First-principles data

formula; symmetry; system; functional; remark; result
chalcopyrite SnZnAs2; -; substitutional nickel on the zinc site, substituted fraction x = 1/8; PBEsol+DMFT; -; "largest screened d-shell local moment in the paramagnetic phase 0.291 μB; highest instantaneous on-site magnetic moment of the d electrons 0.974 μB"
CdCu2GeS3Te(010) surface; No. 8; 11.9 Å thick layer; HSE; -; E_vac − E_VBM 6.2 eV
ZnNi7; No. 225; substitutional cobalt on the nickel site (next to 12 Ni), substituted fraction x = 1/28; r²SCAN; -; "near-Fermi-level density of states (DOS, window half-width ≈ 0.4 eV) 0.945 states/eV per atom; degree of spin polarisation around EF -64.23 %; cell spin magnetic moment 18.22 μB; maximum local spin moment 2.071 μB"
K2HOBr(010) surface; No. 11; 4.2 Å thick layer; HISS; -; calculated minimum direct energy gap 5.430 eV
AlGa6P3As4; No. 44; neutral aluminum-on-phosphorus antisite defect (site 3 of 3), supercell of 28 atoms; LDA; doubtful; "cell spin magnetic moment 0.217 μB; maximum local spin moment 0.078 μB"
sudovikovite (PtSe2); -; substitutional rhodium on the platinum site, substituted fraction x = 1/9; PET-OMAD-S (machine-learned potential); doubtful: it includes the strain energy of another functional's geometry; energy of substitution -0.3 eV
Mg2SiO4(010) surface; No. 70; 11.6 Å thick layer; GGA-PBEsol; -; E_vac − E_VBM 7.3 eV
PbCd3Se2Te2; Pm; neutral Te vacancy (next to 4 Cd), 32-atom cell, from the pure elements; HSE; -; ΔEf 3.1 eV